monoclinic HfO2, C_O defect, O site surrounded by 4 Hf atoms averaging 2.20 Å away, m_tot(q = -1) = 1 μB, m_tot(q = -2) = 0 μB by HSE06 (remark: one charge is never the lowest (negative U)) → (-/2-) CTL above the VBM 2.98 eV, (-/2-) CTL below the CBM 2.74 eV
wurtzite GaN, Ru_Ga defect by G0W0@r2SCAN + r2SCAN relaxation energies (remark: less sure for a partly filled d or f shell; the host's gap may be too narrow; not converged with the cell's size; not checked against measurements) → (2+/+) CTL above the VBM 0.85 eV
beta-Si3N4 in P63/m, P_N defect, N site surrounded by 3 Si atoms averaging 1.73 Å away, m_tot(q = +2) = 0 μB, m_tot(q = +1) = 1 μB by r2SCAN (remark: one charge is never the lowest (negative U); this method missed its lab check) → (2+/+) CTL above the VBM 0.89 eV, (2+/+) CTL below the CBM 4.09 eV
In3AlAs4 (indium aluminum arsenide) in P-43m, Cu_In defect, ordered alloy by G0W0@r2SCAN + r2SCAN+rVV10 relaxation energies (remark: spin-orbit coupling matters here, and is left out; less sure for a partly filled d or f shell; not converged with the cell's size; not checked against measurements) → (-/2-) CTL above the VBM 0.75 eV
2H-MoS2, Cr_Mo defect by r2SCAN+rVV10 with HSE06 band edges (remark: less sure for a partly filled d or f shell; this method missed its lab check) → (0/-) CTL above the VBM 1.10 eV, (0/-) CTL below the CBM 0.37 eV
ZnInGaO4 (zinc indium gallium oxide) in R3m, La_Ga defect by HSE06 (remark: less sure for a partly filled d or f shell; the host's gap may be too narrow) → (+/0) CTL above the VBM 0.29 eV, (+/0) CTL below the CBM 2.75 eV
4H-SiC in P63mc, interstitial Ta, net spin 1 μB at charge +2 and 0 μB at charge +1 by r2SCAN (remark: this method missed its lab check) → (2+/+) CTL above the VBM 1.26 eV, (2+/+) CTL below the CBM 1.34 eV
P substitutional at the S site of freestanding single-layer 2H-WS2 by rev-vdW-DF2 (remark: such values missed their lab check) → (0/-) CTL above the VBM 0.48 eV, (0/-) CTL below the CBM 1.39 eV, vacuum-aligned ε(0/-1) -5.45 eV
diamond cubic Si in Fd-3m, Zn on Si's site next to a vacancy of Si, net spin 1 μB at charge -1 and 2 μB at charge -2, in a metastable form at charge -2 by DD-r2SCAN (remark: it has rearranged away from the named sites; the spin is unsure) → (-/2-) CTL above the VBM 0.83 eV, (-/2-) CTL below the CBM 0.31 eV
quartz (SiO2) in P3221, P_Si defect by G0W0@r2SCAN + r2SCAN relaxation energies (remark: the host's gap may be too narrow; not converged with the cell's size; not checked against measurements) → (+/-) CTL above the VBM 7.12 eV
Re on Hf's site beside a vacancy of S in free-standing monolayer 1T-HfS2 by rev-vdW-DF2 (remark: such values missed their lab check) → (0/-) CTL above the VBM 1.02 eV, (0/-) CTL below the CBM 0.20 eV, vacuum-aligned ε(0/-1) -5.50 eV
an adatom of Se on free-standing monolayer h-BN by r2SCAN+rVV10 with spin–orbit coupling (remark: such values missed their lab check) → (0/-) CTL above the VBM 3.13 eV, vacuum-aligned ε(0/-1) -2.91 eV
Ga_In defect in a free-standing InSe monolayer by r2SCAN+rVV10 with spin–orbit coupling (remark: such values missed their lab check) → (2+/+) CTL above the VBM -1.08 eV, (2+/+) CTL below the CBM 3.13 eV, vacuum-aligned ε(+2/+1) -7.32 eV, (+/0) CTL above the VBM -0.27 eV, (+/0) CTL below the CBM 2.32 eV, vacuum-aligned ε(+1/0) -6.51 eV
polar orthorhombic ZrO2, Ni_Zr defect by G0W0@r2SCAN + r2SCAN relaxation energies (remark: less sure for a partly filled d or f shell; a charge may not be stable; the host's gap may be too narrow; not converged with the cell's size; not checked against measurements) → (2+/+) CTL above the VBM 1.06 eV
HfSiO4 in I41/amd, P on Si's site next to interstitial H, in its lowest form at each charge by DD-r2SCAN (remark: the pair may not be bound; not checked against measurements) → (2+/0) CTL above the VBM 5.05 eV, dε(+2/0)/dP, referenced to the VBM -3 meV/GPa, d(EC − ET)/dp, +2/0 level 28 meV/GPa
an extra Mg atom in amorphous SiO2, mean over cells' lowest sites by r2SCAN+rVV10 on r2SCAN geometries (remark: not checked against measurements; a learned potential made the glass) → (2+/0) CTL above the VBM 3.42 eV
MgO (magnesium oxide) in Fm-3m, Cu_Mg defect by r2SCAN with HSE06 band edges (remark: less sure for a partly filled d or f shell; the host's gap may be too narrow; this method missed its lab check) → (+/0) CTL above the VBM 1.92 eV, (+/0) CTL below the CBM 4.62 eV, (0/-) CTL above the VBM 3.86 eV, (0/-) CTL below the CBM 2.68 eV
fluorite CaF2, As_F defect by DD-RSH-CAM (remark: the host's gap may be too wide) → (2+/0) CTL above the VBM 8.04 eV, (2+/0) CTL below the CBM 5.31 eV, (0/-) CTL above the VBM 8.89 eV, (0/-) CTL below the CBM 4.45 eV, (-/2-) CTL above the VBM 9.87 eV, (-/2-) CTL below the CBM 3.47 eV
zinc blende SiGe in F-43m, Ni_Si defect, ordered alloy, total magnetic moment 2 μB for q = 0 and 1 μB for q = -1 by HISS (remark: the same atoms are lower as another defect; the spin is unsure; this method missed its lab check) → (0/-) CTL above the VBM 0.43 eV, (0/-) CTL below the CBM 0.92 eV
HfZrO4 in Pc, W on Hf's site next to a vacancy of Zr, an ordered alloy, in its lowest form at each charge by DD-r2SCAN (remark: its two charges lie on unlike sites or axes; not checked against measurements) → (3-/4-) CTL above the VBM 4.77 eV, dε(-3/-4)/dP, referenced to the VBM 16 meV/GPa, d(EC − ET)/dp, -3/-4 level -3 meV/GPa
β-Ga2O3 in C2/m, interstitial Ti by G0W0@r2SCAN + r2SCAN relaxation energies (remark: a lower state may be missing; less sure for a partly filled d or f shell; an unsure finite-size correction; the host's gap may be too narrow; not converged with the cell's size; not checked against measurements) → (4+/3+) CTL above the VBM 3.48 eV, (3+/2+) CTL above the VBM 3.81 eV